With LDA, we obtain for Cu5NiCo2 (space group I4/mmm) an electronic DOS in a window of about ±0.4 eV centered on the Fermi energy of 1.278 states/eV per atom, a spin polarisation of the electronic states near the Fermi level of -68.82 % and a maximum atom-resolved spin moment of 1.341 μB.
With optB88-vdW, we obtain for BaYCuSe3 (space group Cmcm) a calculated band gap Eg of 1.03 eV.
With PBEsol, we obtain for In₂SbS (space group P4/mmm, #123) an electronic DOS in a window of about ±0.2 eV centered on the Fermi energy of 0.326 states/eV per atom, a Voigt–Reuss–Hill shear modulus of 30.77 GPa, a polycrystalline Young's modulus (Hill) of 79.26 GPa, a C11 of 96.53 GPa, a C12 of 60.00 GPa and a C13 of 28.89 GPa.
Calculations on CuAl₄ (space group R-3m, #166) with EAM (force field) yield an incompressibility of 86 GPa.
Calculations on Ca₂IrH₅ (space group I4mm, #107) with HSE06 (remark: without LO-TO splitting) yield a highest Γ-point phonon frequency of 2045 1/cm.
Calculations on NiAs-type niobium monosulfide with r2SCAN yield an a-axis lattice constant of 3.296 angstrom, a lattice constant c of 6.633 angstrom, a mass density of 6.652 g/cc, a mean NN distance of 2.524 angstrom and an avg. distance from Nb to its 6 NNs of 2.524 angstrom. Experimentally, it has a = 3.32, c = 6.46 Å (NiAs type, 298 K).
Calculations on Ra₂LaSbO₆ (space group R-3, #148) (+0.75% uniaxial strain along [11-20]) with DD-r²SCANH yield a calculated minimum direct band gap of 6.779 eV.
Calculations on CsBaN₃O₆ (space group R3, #146) with PBEsol (remark: doubtful) yield a mh* (harmonic average over directions) of 3.273 m₀.
With r²SCAN+rVV10, we obtain for CdZrCu₄ (space group F-43m, #216) an electronic DOS in a window of about ±0.2 eV centered on the Fermi energy of 0.197 states/eV per atom.
With r2SCAN, we obtain for BaMgBiF (space group P4/nmm) a Voigt–Reuss–Hill shear modulus of 24.27 GPa, a polycrystalline Young's modulus (Hill) of 60.57 GPa, a C11 of 86.78 GPa, a C12 of 16.53 GPa and a C13 of 28.77 GPa.
With r2SCAN, we obtain for FeCo₂InGa₃ (space group C2/m, #12) (remark: doubtful) a magnetic moment of 0.03 μB/atom.
With LDA, we obtain for Sb₂STeSe (space group P2/m, #10) a V/N of 26.7 A^3/atom.
Calculations on Sc₂GaAlN₄ (space group P4/mmm, #123) (-1.2% biaxial strain in the (001) plane) with PET-OMat-S+D3(BJ) (machine-learned potential) yield a strain energy per atom of 4.317 meV atom⁻¹ and an average in-plane normal stress (+ tensile, − compressive) of -5.787 GPa.
With PBEsol, we obtain for BGaAl3As5 (space group Imm2) (remark: without LO-TO splitting) a highest Γ-point phonon frequency of 563 1/cm.
Calculations on K₃NaN₄Br₂ (space group Cm, #8) with PET-MAD-S 1.6 (machine-learned potential) yield an enthalpy of formation of -0.91 eV per atom.
With HSE06, we obtain for silicon (space group C2/m, #12) a calculated band gap Eg of 0.83 eV. When Si (adamantine, Fd-3m) is measured, the band gap is 1.12 eV (300 K).